When ordered Hf₀.₅Ti₀.₅O₂ (space group Pc, #7) is calculated with DFT-PBE, the average distance from the Ti site to its 7 nearest neighbors is 2.140 Å.